Cs2GeCl5I [#107], -0.75% biaxial strain in the (110) plane / DFT-HSE06 / calculated band gap: 2.15 eV